Simulation summary

C4CrMo2W (space group Pmm2) (67% unlike-species pairs, Pmm2 ordering) was studied in r2SCAN, where its DOS within ~0.4 eV of EF equals 0.240 states/eV per atom and its E − E(Pmm2 order, 44% unlike pairs) equals 6.621 meV per atom.
Within HSE06, La5ZnPb3 (space group P63/mcm) (-1.6% biaxial strain in the (0001) plane) is found to have a DOS within ~0.4 eV of EF of 0.849 states/eV per atom.